Calculated properties

Q: What does r²SCAN give for Au5 Ni1 Sn6 (space group R-3, rhombohedral) (remark: doubtful)?
A: The mixing enthalpy with respect to P63/mmc AuSn and P63/mmc NiSn is 11.64 meV/atom.